Task: estimate the DFT-PBEsol result for rhombohedral KPrS2 in R-3m (+0.8% biaxial strain in the (0001) plane) (remark: doubtful: the cells may be in different spin or electronic states, so their differences needn't come from the stated change).
Answer: near-Fermi-level density of states (DOS, window half-width ≈ 0.2 eV) 1.576 states/eV per atom, mean carrier speed at the Fermi energy 0.472 10⁵ m/s, energy difference ΔE with respect to the unstrained lattice -10.09 meV atom⁻¹ and mean in-plane normal stress in the tension-positive convention 0.295 GPa

Task: estimate the r2SCAN+SOC result for cubic Ti3GaC in Pm-3m (-1.5% biaxial strain in the (001) plane).
Answer: near-Fermi-level density of states (DOS, window half-width ≈ 0.2 eV) 0.571 states/eV per atom, energy difference ΔE with respect to the unstrained lattice 8.126 meV atom⁻¹ and mean in-plane normal stress in the tension-positive convention -6.302 GPa

Task: estimate the BEEF-vdW result for Cu7Ag2 in P-31m.
Answer: near-Fermi-level density of states (DOS, window half-width ≈ 0.2 eV) 0.262 states/eV per atom

Task: estimate the DFT-r2SCAN result for FeSi-type chromium monogermanide (spins parallel).
Answer: near-Fermi-level density of states (DOS, window half-width ≈ 0.2 eV) 0.522 states/eV per atom, spin polarization near E_F -37.96 % and largest local spin magnetic moment μ_spin 1.964 Bohr magnetons

Q: What does PBEsol+SOC give for tetragonal RuFe3Cd4 in P4/mmm?
A: The near-Fermi-level density of states (DOS, window half-width ≈ 0.2 eV) is 0.839 states/eV per atom, the largest local spin magnetic moment μ_spin is 2.599 Bohr magnetons and the maximum absolute m_orb over all atomic sites is 0.136 Bohr magnetons.

Q: What does DFT-r2SCAN give for NiZn2Cu4 in R3m?
A: The near-Fermi-level density of states (DOS, window half-width ≈ 0.2 eV) is 0.418 states/eV per atom.

Task: estimate the DFT-r2SCAN result for tetragonal Sc2V2SiGe in I4mm.
Answer: near-Fermi-level density of states (DOS, window half-width ≈ 0.2 eV) 0.996 states/eV per atom

Task: estimate the DFT (LDA) result for tetragonal Co2PtNi2Al5 in P4mm.
Answer: near-Fermi-level density of states (DOS, window half-width ≈ 0.2 eV) 0.515 states/eV per atom

Q: What does AM05 give for Sn3Si in I-42d?
A: The near-Fermi-level density of states (DOS, window half-width ≈ 0.2 eV) is 0.495 states/eV per atom.

Task: estimate the DFT-PBEsol result for trigonal Sc2TiN3 in P-3m1 (on the lattice of Sc2HfN3).
Answer: near-Fermi-level density of states (DOS, window half-width ≈ 0.2 eV) 0.250 states/eV per atom

Task: estimate the r2SCAN+SOC result for monoclinic Mn2Pd3Ni in C2/m (-2.4% uniaxial strain along [010]).
Answer: near-Fermi-level density of states (DOS, window half-width ≈ 0.2 eV) 0.567 states/eV per atom, largest local spin magnetic moment μ_spin 4.072 Bohr magnetons and maximum absolute m_orb over all atomic sites 0.065 Bohr magnetons

Q: What does HSEsol+SOC give for tetragonal Ti4TaC5 in I4/m (at 15 GPa)?
A: The near-Fermi-level density of states (DOS, window half-width ≈ 0.2 eV) is 0.152 states/eV per atom.